Computed values

DFT (r2SCAN) predicts that Re incorporated on the Al sublattice in RhAl in Pm-3m, #221 (rich limits set by the pure elements or spontaneous vacancies, ignoring other compounds) (remark: not checked against measurements) has a solution energy of Re under Rh-rich conditions, relative to bulk Re of 2.17 eV and a solution energy of Re under Al-rich conditions, relative to bulk Re of 3.95 eV.
rev-vdW-DF2 on r²SCAN+rVV10 geometries gives one He atom in As<sub>2</sub>Se<sub>3</sub> (amorphous) (at one cell's lowest site, centred 2.98 Å from the nearest atom of the undisturbed glass, closest contact He to Se 3.08 Å) (remark: not checked against measurements; a learned potential made the glass) an incorporation energy E<sub>inc</sub> (free-gas reference, negative means bound) of 0.02 eV.
r²SCAN+rVV10 on rescaled r²SCAN geometries gives the Cl interstitial in IrSi in Pnma, #62 (most stable site, Cl taken from HCl with release of H2) (remark: not checked against measurements; the small cell strains the interstitial, raising its energy) a heat of solution without zero-point correction of 5.67 eV and a solution energy including r2SCAN zero-point energy of 5.69 eV.
DFT (r2SCAN) predicts that the Cr interstitial in Ta<sub>5</sub>N<sub>6</sub> in P6<sub>3</sub>/mcm, #193 (remark: not checked against measurements; the ideal crystal is unstable in this method) has a dissolution energy of Cr, referenced to bulk Cr of 1.70 eV.